Within r²SCAN, WHf2SiO8 (space group Pm) is found to have an average W-site bond length (6 nearest neighbors) of 2.050 Å.
Within GGA-PBE, CoCu3Al6 (space group P3m1) is found to have a magnetization M of 0.00 μ_B/atom.
CuMg (space group Pm-3m) was studied in r²SCAN, where its V/N equals 15.1 Å³ per atom.
Within r²SCAN, SrLaCuO4 (space group I4mm) (-1.5% biaxial strain parallel to (001)) is found to have an a-axis lattice constant of 3.786 Å, a unit-cell parameter c of 12.66 Å, a volumetric mass density of 6.481 g/cm3, a mean nearest-neighbour distance of 2.114 Å, a distance from lanthanum to the closest atom in its first coordination shell of 2.367 Å and a largest La–ligand distance in the first coordination shell of 2.694 Å.
ScGaP2O8 (space group P-4) (under biaxial strain of +2% in the (001) plane, other dimensions fixed) was studied in r²SCAN, where its calculated min. direct gap equals 5.638 eV.
Within r²SCAN+rVV10, Mo4SSeTe6 (space group Pm) is found to have a calculated bandgap energy of 0.50 eV.
HfRe2 (space group P63/mmc) was studied in rev-vdW-DF2, where its V/N equals 17.1 Å³ per atom.
Within HSE06@PBE, SiS2 (space group P6222) is found to have a calculated bandgap energy of 3.14 eV.
Within r²SCAN, HfZr3C4 (space group Pm-3m) is found to have a V/N of 12.9 Å³ per atom.
Within GGA-PBEsol, Mg2ZnO3 (space group P-3m1) is found to have an a-axis lattice constant of 2.997 Å, a unit-cell parameter c of 7.308 Å, a volumetric mass density of 4.733 g/cm3, a mean nearest-neighbour distance of 2.106 Å, a distance from magnesium to the closest atom in its first coordination shell of 2.096 Å and a largest Mg–ligand distance in the first coordination shell of 2.113 Å.
Within PBE+D3(BJ), ordered ZnS0.2Se0.8 (space group R3m) (-0.5% biaxial strain parallel to (0001)) is found to have a harmonic average of the effective mass of holes over crystal directions of 0.271 m₀.
Within GGA-PBEsol, MgZnSi2N4 (space group P21) (+0.8% [100] uniaxial strain) is found to have a V/N of 10.5 Å³ per atom.
Mg3WS6 (space group Fm-3m) was studied in PET-MAD-S 1.6 (machine-learned potential), where its formation energy per atom equals -0.51 eV/atom.
Sr3AsCl3 (space group Pm-3m) was studied in PET-OMat-S+D3(BJ) (machine-learned potential), where its isotropic aggregate V_P equals 4.425 km s⁻¹, its aggregate shear-wave velocity V_S equals 2.603 km s⁻¹ and its Θ_D (elastic) equals 271.6 K.
ordered Mo0.75W0.25Se2 (space group Imm2) (+1.2% biaxial strain parallel to (010)) was studied in PBE+D3(BJ), where its harmonic average of the effective mass of holes over crystal directions equals 0.823 m₀, its strain-induced change in total energy equals 3.679 meV/atom and its mean in-plane stress σ_∥ (positive = tensile) equals 2.568 GPa.
TaRuNiCo (space group Pmmm) was studied in LDA, where its magnetization M equals 0.13 μ_B/atom.